First-principles data

When tetragonal Mg2PdSi2 (P4/mbm, no. 127) is calculated with PET-OMAD-S (machine-learned potential), the C44 is 21.10 GPa, the Poisson's ratio νH in the Hill approximation is 0.303, the longitudinal wave velocity of the polycrystalline aggregate is 5.926 km/s, the transverse acoustic velocity vT in polycrystalline form is 3.151 km/s and the Debye temperature from elastic wave velocities is 411.8 K. When Ga3BP3Sb (P3m1) is calculated with PET-OMAD-S (machine-learned potential), the C44 is 29.69 GPa, the Poisson's ratio νH in the Hill approximation is 0.310, the theoretical Vickers hardness (Hv, empirical model) is 5.109 GPa, the longitudinal wave velocity of the polycrystalline aggregate is 5.154 km/s, the transverse acoustic velocity vT in polycrystalline form is 2.703 km/s and the Debye temperature from elastic wave velocities is 334.5 K. We ran MACE-MPA-0 (machine-learned potential) on tetragonal CaPdAl6 (P4/mmm, no. 123) and found that its C44 is 39.39 GPa, its Poisson's ratio νH in the Hill approximation is 0.299, its longitudinal wave velocity of the polycrystalline aggregate is 6.067 km/s, its transverse acoustic velocity vT in polycrystalline form is 3.249 km/s and its Debye temperature from elastic wave velocities is 401.7 K. We ran PET-MAD-S 1.6 (machine-learned potential) on hexagonal Mg2InN (P6_3/mmc, no. 194) and found that its C44 is 20.13 GPa and its Poisson's ratio νH in the Hill approximation is 0.250. We ran Stillinger-Weber (force field) on rhombohedral CdHgSSe (R3m, no. 160) and found that its C44 is 25.11 GPa, its Poisson's ratio νH in the Hill approximation is 0.295, its longitudinal wave velocity of the polycrystalline aggregate is 3.797 km/s, its transverse acoustic velocity vT in polycrystalline form is 2.046 km/s and its Debye temperature from elastic wave velocities is 228.4 K. We ran MACE-MPA-0 (machine-learned potential) on rhombohedral In3AlS6 (R3, no. 146) and found that its C44 is 20.20 GPa, its Poisson's ratio νH in the Hill approximation is 0.351, its longitudinal wave velocity of the polycrystalline aggregate is 5.047 km/s, its transverse acoustic velocity vT in polycrystalline form is 2.418 km/s and its Debye temperature from elastic wave velocities is 292.0 K. We ran SevenNet-l3i5 (machine-learned potential) on hexagonal KAgTe (P6_3/mmc, no. 194) and found that its C44 is 8.03 GPa, its Poisson's ratio νH in the Hill approximation is 0.276, its longitudinal wave velocity of the polycrystalline aggregate is 2.878 km/s, its transverse acoustic velocity vT in polycrystalline form is 1.602 km/s and its Debye temperature from elastic wave velocities is 165.2 K. When tetragonal lithium orthoarsenate (Li3AsO4) (I-42m, no. 121) is calculated with PET-OMat-S (machine-learned potential), the C44 is 59.67 GPa, the Poisson's ratio νH in the Hill approximation is 0.235, the longitudinal wave velocity of the polycrystalline aggregate is 6.351 km/s, the transverse acoustic velocity vT in polycrystalline form is 3.739 km/s and the Debye temperature from elastic wave velocities is 557.7 K.